Within TM, orthorhombic Al₄N₂AsSb (space group Pmm2, no. 25) is found to have a ΔEf of -0.43 eV/atom.
Within HSE06+D3(BJ), 2H-NbSe₂ (remark: doubtful: a label or description may not fit the structure that was computed) is found to have a ΔEf of -0.95 eV/atom.
orthorhombic GaBNAs (space group Pmm2, no. 25) was studied in PBEsol, where its ΔEf equals -0.12 eV/atom.
cubic K₃SbBr₆ (space group Fm3̄m, no. 225) was studied in PET-OMat-S (machine-learned potential), where its ΔEf equals -1.38 eV/atom.
Sn3O (space group R32) was studied in PBEsol, where its ΔEf equals -0.42 eV/atom.
monoclinic Co₆Al₅Ga₃ (space group Pm, no. 6) (ordered Pm structure with 75% unlike-atom pairs) was studied in HSE06 (remark: doubtful: it includes the strain energy of another functional's geometry), where its ΔEf equals -0.20 eV/atom.
monoclinic K₃BAs₂ (space group C2/c, no. 15) was studied in PET-MAD-S 1.6 (machine-learned potential), where its ΔEf equals -0.52 eV/atom.
tetragonal TaRhAuZn (space group I4̄m2, no. 119) was studied in r2SCAN, where its ΔEf equals -0.23 eV/atom.
monoclinic Mg₂Cd₂S₃Se (space group C2, no. 5) was studied in SCAN+rVV10 (remark: doubtful: it includes the strain energy of another functional's geometry), where its ΔEf equals -1.18 eV/atom.
Within PET-OMat-S (machine-learned potential), monoclinic Ba₄AgP (space group P2/m, no. 10) is found to have a ΔEf of -0.46 eV/atom.
Within vdW-DF2, monoclinic Sr₄CrFeO₆ (space group C2/m, no. 12) (remark: doubtful) is found to have a ΔEf of -2.67 eV/atom.
Within r2SCAN, monoclinic CdZnSSe (space group P2/m, no. 10) is found to have a ΔEf of -0.59 eV/atom.
Within PET-MAD-S 1.6 (machine-learned potential), rhombohedral Ru₂AgSn₄ (space group R3̄m, no. 166) is found to have a ΔEf of 0.03 eV/atom.
rhombohedral GaAl₂B₂As₅ (space group R3m, no. 160) was studied in r2SCAN, where its ΔEf equals -0.18 eV/atom.
trigonal In₈N₃As₄Bi (space group P3m1, no. 156) was studied in HSE06 (remark: doubtful: it includes the strain energy of another functional's geometry), where its ΔEf equals 0.10 eV/atom.
tetragonal Rb₃NaS₂ (space group P4̄m2, no. 115) was studied in PBEsol, where its ΔEf equals -0.98 eV/atom.